First-principles data

Task: estimate the vdW-DF-cx result for a neutral vacancy on the La sublattice (next to 2 P, 1 Sb and 3 Te) in rhombohedral La8SbP3Te4 (space group R-3m) (32-atom host supercell, chemical potentials taken from the elemental phases) (remark: doubtful: it includes the strain energy of another functional's geometry).
Answer: formation energy E_f 3.62 eV

Task: estimate the PET-OMat-S (machine-learned potential) result for the (0 1 0) facet of orthorhombic ZnVO3 (space group Cmcm) (5.1 Å slab).
Answer: surface energy γ 0.70 J/m²